Simulation summary

* BaYAuSi₃ (barium yttrium gold silicide) (Fmmm, no. 69): r²SCAN energy of formation -0.65 eV/atom
* C₇H₁₃FeNO₉ (P-1, no. 2): HSE06 theoretical band gap 1.89 eV